tetragonal VGeO4 (space group I-4, No. 82), uniaxial [001] strain of -3%
functional: HISS
computed electronic band gap: 4.0 eV